a-SrTiO3, reaction Ti-O + H2O → Ti-OH + H-O of one molecule with one Ti-O bond, at one 1.76 Å bond chosen for a low-energy saddle point, where the Ti under attack has 5 O neighbours and the leaving O has 1 Ti and 2 Sr, its other bonds lying at 96° and 141° to this one; rev-vdW-DF2 on r2SCAN+rVV10 geometries (remark: barely checked against measurements; a learned potential made the glass; other bonds change too; probably about 0.2 eV too low, to judge by coupled cluster on molecules; the search is unsure in glasses with a metal; the attacked bond doesn't fully break); E(TS) − E(free molecule) − E(empty glass): -0.29 eV
Pca2_1 Hf0.5Zr0.5O2:La with 6.25% La on the cation sublattice and 1.56% compensating plus 1.56% uncompensated V_O on the O sublattice, fully relaxed Hf15Zr15La2O62 supercell, one special quasi-random structure; HSE06 (remark: not checked against measurements); mean static k value at fixed strain: 24.0; ⟨ε∞⟩: 4.76; static k value along the long a-axis at fixed strain: 20.7; low-frequency dielectric constant along [010], clamped cell: 25.2; κ along the polar axis c (static, fixed strain): 26.1
the reaction Ti(N(CH3)2)3(Cp)* → Ti(cyclo[CCHCHCHCH])(N(CH3)2)3* + H* on Si-terminated TiSi(210) (axes b < c < a); rev-vdW-DF2 (remark: this method puts whole depositions too far uphill); energy change of the surface reaction, each species adsorbed on its own: -1.15 eV
bare amorphous InGaZnO4, reaction Hf(NMe2)3* → Hf(NMe2)2* + NMe2* (further dissociation; following Hf(NMe2)4 → Hf(NMe2)3* + NMe2*; the grafted Hf is bonded to two O of the surface), A = 1.16 nm² per surface cell; r2SCAN+rVV10 (remark: not checked against measurements; one patch of a glass that a learned potential made; other bonds change too); transition-state energy relative to an intermediate: 0.92 eV; Ea,rev (from an intermediate): 1.22 eV
bare, unpassivated (001) surface of the monoclinic polymorph of HfO2, surface Hf atom (bonded to 6 O, and to Cl of the adsorbate; 1.1 Å below the adsorbate-free surface's top heavy atom) beside reacted TiCl4 (split into Cl3Ti (on Hf and O) and Cl (on Hf)), adsorbed at an areal density of 0.95/nm²; HSE06 ΔSCF on r2SCAN+rVV10 geometries (remark: its lab check passed, but had no case like this; the surface is metastable, as it has a lower form; other products may be lower; less sure for a transition metal in a compound); Hf 4f7/2 CLS relative to the substrate component: -0.17 eV
the gas-phase dissociative ionization e⁻ + CF3OCH3 → CF3OCH2⁺ + H + 2 e⁻, parent molecule: methyl trifluoromethyl ether; B2GP-PLYP-D3(BJ)//ωB97X-D3(BJ) (remark: this method's mean absolute error is over its lab check's limit); minimum energy thermochemically required for the reaction at 0 K: 12.29 eV
amorphous Ga-Zn oxide (Ga:Zn = 1:5), Zn atom (neighbours O at 1.93, 1.95 and 1.96 Å; nearest metal Ga at 2.67 Å; 4.94 Å from the defect) at an O vacancy holding one H (charge 0; as H on metal; the missing O was bonded to 1 Ga and 2 Zn; nearest metals Zn at 1.8 Å, Zn at 2.1 Å, Zn at 2.7 Å, Zn at 2.8 Å and Ga at 2.8 Å); LAK on r2SCAN geometries (remark: a learned potential made the glass; the structure isn't a minimum in HSE06; this form is never the stable one in HSE06); site-projected s spin magnetisation (PAW sphere): 0.050 electrons; p-orbital spin population in the atom's PAW sphere: 0.056 electrons; d-projected spin population within the atomic PAW sphere: 0.006 electrons
F/AlN(0001) at θ = 0.75 F per surface Al, surface Al atom (bonded to 3 N and F; 1.8 Å below the adsorbate-free surface's top heavy atom) beside reacted AlMe2Cl (split into C2H6Al (on Al and F) and Cl (on Al)), adsorbed at an areal density of 1.00/nm²; HSE06 ΔSCF on r2SCAN+rVV10 geometries (remark: its lab check passed, but had no case like this; the slab has an unscreened polarization field; the slab's own field lowers the top's lines by roughly 0.55 eV against the substrate's; its calibration, in a metal, may not carry over; other products may be lower); EB(Al 2p3/2) (adsorbate-free surface E_vac = 0, calibrated to one experimental line): 81.00 eV
a shorted capacitor of wurtzite Al0.67Sc0.33N (0001) on Ti-ended TiN(111) and under Al(111), 8 cation planes thick, ordered alloy with zigzag chains of the rarer cation, rock-salt TiN and fcc Al strained to fit the film, abrupt single-domain model, at the bottom electrode; PBEsol on r2SCAN+rVV10 geometries (remark: the same calculation in r2SCAN+rVV10 missed its lab check; the bottom electrode is strained by up to 5.6%; an electrode reconstructed; includes any change in the interface's bonding); change in electron barrier height on polarisation reversal (pointing away from the electrode minus towards it): -1.07 eV
reaction AlH3(N(CH3)3)* → AlH2(N(CH3)3)* + H* on Al-terminated θ-CuAl2(001) precovered with 2.2 dmap per nm², 1.83 nm² cell, dmap: 1-dimethylamino-2-propoxide; harmonic transition-state theory on rev-vdW-DF2 (remark: this method missed its lab check on clean surfaces' barriers; the saddle has no imaginary mode on a rigid slab; the surface itself rearranges; may be too fast, as any rise to the separated fragments isn't counted); log10 of the reactive sticking coefficient at 300 °C, neglecting site blocking by the layer: -1.9
In-Ga-Zn oxide (amorphous, 3:1:2 metal atomic ratio), In atom (neighbours O at 2.11, 2.14, 2.15, 2.18 and 2.20 Å; nearest metal In at 3.13 Å; 2.02 Å from the defect) at an O vacancy (charge +1; the missing O was bonded to 3 In; nearest metals In at 2.0 Å, In at 2.0 Å, In at 2.2 Å, Ga at 3.5 Å and Zn at 3.7 Å); LAK on r2SCAN geometries (remark: not checked against measurements; a learned potential made the glass; the isotropic part lacks core polarization; this form is never the stable one in HSE06); ¹¹⁵In Fermi contact hyperfine coupling: 721 MHz; A_min(¹¹⁵In) (hyperfine principal value of smallest magnitude): 683 MHz; principal ¹¹⁵In hyperfine coupling constant of intermediate magnitude: 687 MHz; ¹¹⁵In hyperfine interaction along the principal axis of strongest coupling: 794 MHz
VO(OiPr)3 adsorbed on bare Cu(111), 0.67 intact molecules per nm²; r2SCAN+rVV10; length of the shortest adsorbate-to-surface O-Cu bond: 2.20 angstrom; largest adsorption-induced change in C-O bond length: 0.029 angstrom; largest adsorption-induced change in V-O bond length: 0.021 angstrom